Calculated properties

When S4 Se4 Sn3 Ti1 (space group P3m1) (under uniaxial strain of +1% in the [0001] direction) is calculated with PBE+D3(BJ), the energy relative to the unstrained structure is 0.066 meV per atom and the longitudinal stress in uniaxial tension (+) or compression (−) is 0.311 GPa. We ran r²SCAN on Fe2 Ir1 Os1 Ta4 (space group R3̄m) (under uniaxial strain of -3.6% in the [0001] direction) and found that its volume is 15.2 A^3/atom. We ran GGA-PBE on murashkoite (FeP) (remark: doubtful: it includes the strain energy of another functional's geometry) and found that its ΔE_f is -0.60 eV/atom. As measured, it has a formation enthalpy of -30 kcal/mol (298 K). When In1 Te4 V1 (space group P6̄m2) (FM spin arrangement) is calculated with DFT-LDA (remark: doubtful), the volume is 25.6 A^3/atom. When AsTaO4 (space group Pnna) is calculated with MACE-MPA-0+D3(BJ) (machine-learned potential), the ΔE_f is -2.31 eV/atom. When ordered Nb₀.₅Ta₀.₅C (space group P4/mmm) (using the HfTaC₂ cell parameters) is calculated with GGA-PBEsol (remark: without LO-TO splitting), the highest optical phonon frequency at Γ is 570 1/cm. When Hf1 O8 Si3 (space group P2/m) is calculated with GW (G0W0@PBE), the calculated electronic band gap is 3.93 eV. When GeSiO4 (space group C2221) (+1% biaxial strain in the (010) plane, other dimensions held) is calculated with MACE-MPA-0 (machine-learned potential) (remark: without LO-TO splitting), the highest optical phonon frequency at Γ is 1067 1/cm.